3C-SiC (F-43m), F on C's site, net spin 0 μB at charge +3 and 1 μB at charge +2 by HISS (remark: such values missed their lab check) -> E_rel (q = +3, from the q = +2 geometry) 0.21 eV, electron–phonon coupling strength (Huang–Rhys factor) in charge state +3, from the geometry of charge state +2 2.9, effective vibrational energy ħΩ of the charge +3 state along the +3/+2 configuration coordinate 57 meV, E_rel (q = +2, from the q = +3 geometry) 0.18 eV, electron–phonon coupling strength (Huang–Rhys factor) in charge state +2, from the geometry of charge state +3 2.6, effective vibrational energy ħΩ of the charge +2 state along the +3/+2 configuration coordinate 52 meV
bixbyite indium oxide, complex of Al replacing In and N replacing O, charge +2, spin 1/2, on the In site with 6 O at a mean 2.19 Å, about C1 symmetry, nucleus: In with 6 O at 2.13 to 2.36 Å, 3.34 Å from the atom with the most spin by PBEsol on HSE06 geometries (remark: the isotropic part lacks core polarization) -> ¹¹⁵In isotropic hyperfine constant 123 MHz, ¹¹⁵In anisotropic HF coupling A_aniso (A∥ = A_iso + 2A_aniso) 8.95 MHz